compound & case & functional & remark & E$_{removal}$ (easiest site found, any ligands from the surface) [eV] \\
\hline
initially clean Ta(110) after adsorption of 4.3 Cl atoms per nm² & removal of one surface atom as TaCl3(g), 0.92 nm² slab cell & RPBE//r2SCAN+rVV10 & not checked against measurements; an upper bound & 7.14 \\
clean ZrN(100) surface after uptake of 14.3 F atoms/nm² & removal of one surface atom as ZrF4(g), 0.84 nm² slab cell & RPBE//r2SCAN+rVV10 & not checked against measurements; a rebuilt layer, which a real surface needn't reach; an upper bound; the slab may be too thin & 0.77 \\
initially bare Si(111), with adatoms and rest atoms (2×2), after adsorbing 3.9 Cl per nm² & removal of one surface atom as SiCl2(g), 1.53 nm² cell & HSE06//r2SCAN+rVV10 & not checked against measurements; an upper bound & 3.88 \\
Ge(111), with one H on each top Ge atom, after replacing 4.8 H per nm² by Cl & removal of one surface atom as GeCl4(g), 1.25 nm² cell & r2SCAN+rVV10 & not checked against measurements; an upper bound & 5.53 \\
initially bare 4H-SiC(11-20), after adsorbing 14.9 HF per nm² & removal of one surface atom as SiF3(g), 1.07 nm² cell & RPBE//r2SCAN+rVV10 & not checked against measurements; a rebuilt layer, which a real surface needn't reach; an upper bound & 3.76 \\
OH-bearing a-SiO$_{2}$ + 5.5 HF(ads)/nm² in a rearranged geometry & removal of one surface atom as SiF4(g), 1.45 nm² slab cell & rev-vdW-DF2//r2SCAN+rVV10 & not checked against measurements; a rebuilt layer, which a real surface needn't reach; an upper bound; one patch of a glass that a learned potential made & 2.35 \\
initially clean Au(100) after adsorption of 5.9 H atoms per nm² & removal of one surface atom as Au(g), 1.34 nm² slab cell & r2SCAN+rVV10 & not checked against measurements; an upper bound & 4.44 \\
GaN(10$\bar{1}$0) with all top-layer Ga capped by one F and all top-layer N by one H, plus 8.1 adsorbed HF per nm² & removal of one surface atom as GaF3(g), 0.99 nm² slab cell & r2SCAN+rVV10 & not checked against measurements; a rebuilt layer, which a real surface needn't reach; an upper bound & 2.74 \\